monoclinic tantalum titanium vanadium carbide Ta2TiVC4 (C2/m, No. 12) | optB86b-vdW (remark: doubtful: it includes the strain energy of another functional's geometry) | E_f: -0.73 eV/atom
fluorite cadmium(II) fluoride (Fm-3m, No. 225) | PBEsol+SOC | computed electronic band gap: 2.88 eV; vs experiment: band gap = 8.0 eV (approximate)
orthorhombic BiCuTeSe (Pmc2_1, No. 26), (100) in-plane biaxial strain of +3% | DFT-PBE | cell volume per atom: 30.6 Å3/atom
orthorhombic barium zirconium titanium oxide Ba2ZrTiO6 (Pmm2, No. 25), (010) in-plane biaxial strain of -0.5% | DFT-PBE | CBM effective mass: 0.75 mₑ
tetragonal Ge2SiN4 (I-42d, No. 122), [100] axis strained by +3%, remaining dimensions unchanged | DFT-PBE | computed electronic band gap: 2.01 eV
orthorhombic GeSiO4 (Cmmm, No. 65) | DFT-PBE | computed electronic band gap: 2.68 eV
hexagonal intermetallic FePtNi2 (P-6m2, No. 187), -2.4% strain applied along the [1-100] axis | DFT-PBE | electronic density of states near the Fermi level (within about 0.2 eV): 1.038 states/eV per atom | mean magnitude of the group velocity on the Fermi surface: 3.069 10⁵ m/s | spin polarization near E_F: -63.81 % | maximum atom-resolved spin moment: 2.707 μB | E(ε) − E(0): 6.956 meV/atom | σ (uniaxial, tension positive): -6.939 GPa
monoclinic lanthanum yttrium niobium oxide LaYNb2O8 (C2, No. 5) | DFT (LDA) (remark: doubtful: it includes the strain energy of another functional's geometry) | E_f: -3.46 eV/atom
orthorhombic BiTaO4 (bismuth tantalate) (Cmmm, No. 65) | TPSS | hole eff. mass (directional harmonic avg.): 0.413 mₑ
orthorhombic titanium palladium aluminum iodide TiPd4AlI2 (Imm2, No. 44) | PBE+D3(BJ) | cell volume per atom: 20.0 Å3/atom
MnNbAs2 (P-3m1), +2% biaxial strain in the (0001) plane | DFT-r2SCAN | electronic density of states near the Fermi level (within about 0.2 eV): 0.617 states/eV per atom | mean magnitude of the group velocity on the Fermi surface: 3.603 10⁵ m/s | spin polarization near E_F: -35.90 % | maximum atom-resolved spin moment: 3.289 μB
orthorhombic titanium vanadium oxide TiVO4 (Pmn2_1, No. 31), lattice parameters set to TiMnO4 values | DFT-PBEsol | computed electronic band gap: 0.00 eV